Computed values

Within ωB97X-D3(BJ), the gas-phase oxidative addition Rh(C2H4)Cp + H2 → RhH2(C2H4)Cp is found to have a Hirshfeld charge q_Rh in reactant 1 of 0.31 e, a reactive hydrogen–hydrogen bond length in the second reactant of 0.76 angstrom and a second-reactant H–H Mayer bond order for the bond that reacts of 1.00.

Within DFT-PBEsol, RuScSi (Pnma) (r2SCAN-relaxed structure, b < a < c) is found to have an average Fermi velocity of 2.79 ×10⁵ m/s.

Within LAK on r2SCAN geometries, a Zn atom (bonded to 4 O; 3.10 Å from the defect) at an O vacancy holding two H (charge 0; as two H on metals; the missing O was bonded to 1 In and 3 Zn; nearest metals Zn at 2.1 Å, Zn at 2.1 Å, Zn at 2.3 Å, In at 2.3 Å and Zn at 3.2 Å) in amorphous oxide of In and Zn in the atomic ratio 1:3 (remark: such values missed their lab check; a learned potential made the glass) is found to have a ⁶⁷Zn quadrupole coupling constant (C_Q) of 23.6 MHz.

Within B3LYP-D4/C-PCM, the second transition state in the aqueous oxidation of the Si-Ge bond of Si(OSiH3)2(GeH3)-GeH3 (a cluster model of SiGe under its native oxide) by H2O2 (3 further explicit waters, etchant at 1 mol/L, multistep oxidation; at this point: Ge-O forms, Si-Ge breaks, O-O breaks and 2 H transfers) is found to have a d(Si–Ge) for the bond to the leaving group of 2.549 angstrom and a magnitude of the imaginary wavenumber of 333 cm⁻¹.

Within LAK on r2SCAN geometries, an O atom (bonded to 3 In and 1 Ga; 3.47 Å from the defect) at interstitial H (charge +1; as a hydroxyl; nearest metals Zn at 2.3 Å, In at 2.6 Å, In at 2.7 Å, In at 2.8 Å and In at 2.9 Å) in amorphous In-Ga-Zn oxide (In:Ga:Zn = 5:1:3) (remark: such values missed their lab check; a learned potential made the glass; the sign means little, as η is near 1) is found to have a C_Q(¹⁷O) of -1.85 MHz.

Within hybrid DFT (HSE06), Rhᵢ in silicon (Si) (charge 0, spin 1/2, about C2v symmetry, nucleus: Si with 4 Si at 2.36 to 2.39 Å and 1 Rh at 2.73 Å, 2.73 Å from the atom with the most spin, mean of 4 alike) (remark: sensitive to the k-mesh) is found to have a Voronoi spin population of the atom of 0.015 electrons, a local s-channel spin population (PAW-sphere projection) of 0.001 electrons and a Nd↑ − Nd↓ in the atom's PAW sphere of 0.004 electrons.

Within harmonic transition-state theory on rev-vdW-DF2, the reaction Ta(N(CH3)2)2(NH2)* → Ta(N(CH3)2)2(NH)* + H* on N-terminated ε-TaN(10-11) (remark: this method missed its lab check on barriers) is found to have a log₁₀ of the forward rate constant kf (s⁻¹) at 200 °C of 5.5, a log₁₀ of the forward rate constant kf (s⁻¹) at 300 °C of 6.8, a log₁₀ of the forward rate constant kf (s⁻¹) at 400 °C of 7.7 and a log10 of the reverse reaction rate per site in s⁻¹ at unit coverages and 300 °C of -8.6.

Within PBEsol at r2SCAN's lattice, a nearest-neighbor Hᵢ–Oᵢ pair in IGZO (InGaZnO₄) (P2/m) (Ga and Zn ordered in rows, charge -1, C1 but nearly Cs symmetry, local vibrational mode: the 2nd highest of 4 found about its light atoms, a bend or wag of H across its bond to O) (remark: the defect has a further local mode, which wasn't calculated) is found to have a harmonic frequency ω of 806 cm⁻¹.

Within DFT-PBEsol, adsorbed atomic N on the (111) surface of copper (Cu) (Fm-3m) (fcc-site N* at the step with bonds to 2 Cu(edge) and 1 Cu(terrace), 1 N* per 7.6 Å of close-packed B step (triangular microfacet), unreconstructed vicinal (332), 11.7 Å terraces) (remark: converged only to about 0.04 eV) is found to have a work-function shift Δφ with respect to the clean surface of 0.40 eV.

An In atom (with a share of the trapped electrons; neighbours O at 2.04, 2.17, 2.28 and 2.33 Å; nearest metal In at 2.77 Å; 4.16 Å from the defect) at interstitial H (charge -1; as a hydroxyl; nearest metals Ga at 2.5 Å, Zn at 2.7 Å, In at 2.8 Å, Ga at 3.4 Å and Zn at 3.6 Å) in amorphous In-Ga-Zn oxide (In:Ga:Zn = 1:1:4) was studied in r2SCAN ΔSCF (remark: not checked against measurements; a learned potential made the glass; metals trap two of the electrons, and in HSE06 such forms are almost never as stable as charge +1; includes a lasting rearrangement of the glass; without the cell's charged background, about 0.2 eV higher per unit of positive charge), where its In 3d core-level shift (CLS) from the mean In binding energy in the pristine film equals -0.67 eV.

Within HISS, the F_O defect in a-In-Ga-O (In/Ga = 1/5) (at an O position whose bonds measured 1.82 and 1.85 Å to Ga and 2.13 Å to In before the defect was introduced) (remark: a learned potential made the glass; not checked against measurements; one site in one model; includes a lasting rearrangement of the glass) is found to have a (1−/1+) level's depth below the conduction band minimum of -0.09 eV.

Within RPBE//rev-vdW-DF2, RuCl on O-precovered Ru(0001) (11.8 O/nm²) (A = 1.02 nm²) (remark: the same calculation in rev-vdW-DF2 missed its lab check on clean surfaces) is found to have a formation energy, ΔE_form, using solid Ru, HCl gas and H₂ gas as references of 0.93 eV and a shift in adsorption energy vs. the clean surface (positive if weaker) of 1.10 eV.

HCl on Cl-precovered Ir(111) (7.8 Cl/nm²) (A = 1.03 nm²) was studied in rev-vdW-DF2 (remark: this method missed its lab check on clean surfaces; the search may have missed a lower arrangement of the layer; it binds differently on the clean surface), where its shift in adsorption energy vs. the clean surface (positive if weaker) equals 0.05 eV.

Within DFT (r2SCAN), wurtzite AlN with 8.33% Mg and 8.33% Hf on the cation sublattice ((0001) film, equibiaxial strain +2%, one SQS realization, cell contents Al₄₀Mg₄Hf₄N₄₈) (remark: the same calculation in r2SCAN+rVV10 missed its lab check) is found to have an electromechanical coupling factor kt² of 18.1 %.

Within r2SCAN + T-matrix and Boltzmann transport, C_P in indium phosphide (InP) (1E20 defects/cc, defect charge -1, free-carrier scattering off) (remark: this method missed its lab check on dopants that give free carriers; the defect's scattering is probably a little low) is found to have a mean phonon scattering rate at 0.5 THz due solely to defect-induced IFC changes of 0.0038 ns⁻¹, a mean phonon scattering rate at 1 THz due solely to defect-induced IFC changes of 0.17 ns⁻¹, a mean phonon scattering rate at 1.5 THz due solely to defect-induced IFC changes of 4.2 ns⁻¹, a mean phonon scattering rate at 2 THz due solely to defect-induced IFC changes of 27 ns⁻¹ and a mean phonon scattering rate at 3 THz due solely to defect-induced IFC changes of 90 ns⁻¹.

An O atom (bonded to 1 In, 1 Ga and 1 Zn; 2.53 Å from the defect) at an O vacancy (charge +2; the missing O was bonded to 1 In and 2 Ga; nearest metals Ga at 2.0 Å, In at 2.1 Å, Ga at 2.3 Å, Zn at 2.7 Å and In at 3.4 Å) in amorphous indium gallium zinc oxide with an atomic ratio of In:Ga:Zn = 3:1:1 was studied in DFT (r2SCAN) (remark: such values missed their lab check; a learned potential made the glass; the sign means little, as η is near 1), where its C_Q(¹⁷O) equals -3.62 MHz and its electric field gradient asymmetry parameter equals 0.93.

Within ωB97M-V//r2SCAN+rVV10, the reaction Co* + 2 Cl* + NMe3(g) → Co vacancy + CoCl2(NMe3)(g) at a top Co atom (originally bonded to 5 Cl) on (10-14) CoCl₂ (cell area 1.49 nm²) (remark: not checked against measurements) is found to have an overall reaction energy per atom removed of 1.75 eV.

the gas-phase dissociative electron attachment e⁻ + AlF3(OMe2) → AlF3⁻ + Me2O was studied in B2GP-PLYP-D3(BJ)//ωB97X-D3(BJ) (remark: not checked against measurements), where its thermodynamic threshold energy at 0 K equals 0.62 eV.

the gas-phase reaction Ir(hfac)(cod) → Ir(cod) + hfac (cod: 1,5-cyclooctadiene, hfac: hexafluoroacetylacetonato) was studied in PBE0-D3(BJ) (remark: not checked against measurements), where its BDE_298 equals 514.6 kJ mol⁻¹ and its entropy of reaction at 298 K and 1 bar equals 235 J/(mol K).

the aqueous Si(SiH₃)₂(OH)-GeH₃ + F⁻ reaction (Si–Ge cleavage, SiGe cluster model) (with 3 extra explicit water molecules and 1 M etchant, via an associative route) was studied in ωB97M-V/C-PCM//B3LYP-D4 (remark: this method missed its lab check; no saddle was found, so a constrained structure stands in for it), where its Gibbs free energy of TS2 (Si–Ge bond cleavage) relative to the separated reactants at 25 °C equals 52.9 kJ mol⁻¹.

The reaction HfCp(NMe2)3 → C11H22HfN3* + H* (by C-H scission; HfCp(NMe2)3 = (cyclopentadienyl)tris(dimethylamido)hafnium) at a full inhibitor layer of ethanol (bound by EtOH → C2H5O* + ½ H2; 6.7 per nm²) on bare W(110) slab (supercell area of 1.48 nm²) was studied in r2SCAN+rVV10 (remark: not checked against measurements; an unconfirmed saddle), where its transition-state energy referenced to the reactants at infinite separation equals 1.74 eV, its activation energy from the adsorbed state equals 2.51 eV and its ΔETS, inhibited minus uninhibited surface, each at its best site equals 4.95 eV.

Within PW6B95-D3(BJ)//ωB97X-D3(BJ), an intermediate of the gas-phase ligand exchange Al(CH3)2Cl + AlCl3 → Al(CH3)Cl2 + Al(CH3)Cl2 (singlet, with both the old and the new bonds) (remark: not checked against measurements) is found to have a 298 K enthalpy referenced to the isolated reactants of -110.8 kJ mol⁻¹.

the reaction CH2NH2* → CH2NH* + H* on Mo/N-terminated β-Mo2N(001) was studied in r2SCAN+rVV10//rev-vdW-DF2 (remark: not checked against measurements; the program warned about an electronic state), where its reaction energy at infinite separation of the adsorbed species equals -0.49 eV.

Mg on Al's site next to interstitial H in α-Al2O3 (R-3c) (charge 0, atom: O with 1 H at 1.00 Å, 3 Al at 1.90 to 2.16 Å and 1 Mg at 2.22 Å, 1.0 Å from the defect) was studied in PBEsol ΔSCF on r2SCAN geometries (remark: such values missed their lab check), where its O 1s core-level shift relative to the perfect crystal equals 1.86 eV.

The band of the Hf-O stretch of OH bonded to Hf (the lower in wavenumber of 2 such; one mode per cell) at the reacting site after the step Hf-O-H* + SiCl4 → Hf-O-SiCl3* + HCl (earlier: HfCl4 binds at O-H and loses Cl as HCl, then H2O replaces the grafted group's Cl with OH, releasing HCl (three times)) on (101) surface of α-cristobalite SiO₂ with 4.9 Q³ silanols/nm² (simulation cell of 1.6 nm²) was studied in DFT-PBEsol (remark: the product may have lower forms), where its mean internuclear distance r of the bonds taking part in the stretch equals 2.032 angstrom.

polar orthorhombic (Pca21) Hf₀.₅Zr₀.₅O₂ ((111) film, equibiaxial strain +3%, one SQS realization, cell contents Hf₁₆Zr₁₆O₆₄) was studied in HSE06 on r2SCAN+rVV10 geometries (remark: not checked against measurements), where its computed E_gap equals 5.65 eV.

An In atom (bonded to 6 O; to 5 O without the defect; 3.93 Å from the defect) at interstitial H (charge -1; as H on metal; nearest metals In at 1.9 Å, Ga at 2.0 Å, Ga at 2.1 Å, Ga at 2.8 Å and Zn at 3.4 Å) in amorphous indium gallium zinc oxide with an atomic ratio of In:Ga:Zn = 4:2:3 was studied in DFT (r2SCAN) (remark: such values missed their lab check, which had only other elements; a learned potential made the glass; usually not the lowest form at this charge), where its quadrupole coupling constant C_Q of ¹¹⁵In equals 244 MHz and its electric field gradient asymmetry parameter equals 0.60.

CN on N-precovered Rh(111) (6.0 N/nm²) (A = 1.01 nm²) was studied in RPBE//rev-vdW-DF2 (remark: the same calculation in rev-vdW-DF2 missed its lab check on clean surfaces; the layer has a lower arrangement that the search missed), where its formation energy (gas-phase references: CH₄, NH₃, H₂) equals 3.28 eV and its shift in adsorption energy vs. the clean surface (positive if weaker) equals 0.45 eV.

an isolated pair of neutral Ar and Os atoms (lowest electronic state found, relative to the separate atoms) was studied in scalar-relativistic PBE0 (remark: not checked against measurements; lacks spin-orbit coupling, which matters here), where its pair potential V(r) at r = 2.8 Å equals 0.242 eV, its pair potential V(r) at r = 3 Å equals 0.148 eV and its pair potential V(r) at r = 3.25 Å equals 0.076 eV.

An O atom (neighbours Ga at 1.86 Å (which has 5 O), Zn at 1.96 Å (4 O), In at 2.29 Å (5 O); H at 2.18 Å; 2.18 Å from the defect) at interstitial H (charge 0; as H on metal; nearest metals Zn at 1.9 Å, Ga at 2.7 Å, Ga at 3.0 Å, Ga at 3.2 Å and Zn at 3.4 Å) in amorphous indium gallium zinc oxide with an atomic ratio of In:Ga:Zn = 1:2:1 was studied in LAK on r2SCAN geometries (remark: a learned potential made the glass; the structure isn't a minimum in HSE06; this form is never the stable one in HSE06), where its l = 0 component of the spin population in the atom's PAW augmentation sphere equals 0.009 electrons and its atomic p spin population (PAW sphere) equals 0.153 electrons.

Within rev-vdW-DF2 on r2SCAN+rVV10 geometries, one Pt atom on free-standing monolayer h-BN with a six-atom hole (one ring) whose 6 rim atoms each carry one H (remark: the same calculation in r2SCAN+rVV10 missed its lab check; a lower state that displaces an atom of the sheet isn't counted) is found to have an adsorption energy at the most stable site, relative to the isolated atom (positive = bound) of 1.98 eV and an energy relative to an adatom on the pristine sheet at its deepest site of -0.20 eV.

Within r2SCAN on r2SCAN+rVV10 geometries, the adsorbed product of the step HfCl3* → HfCl2* + Cl* (earlier: HfCl4 dissociates at its bond to Cl) on bare wurtzite ZnO(10-10) (coverage 0.75 per nm²) (remark: the product may have lower forms) is found to have an adsorbate-induced vacuum level shift relative to the adsorbate-free surface of 0.46 eV.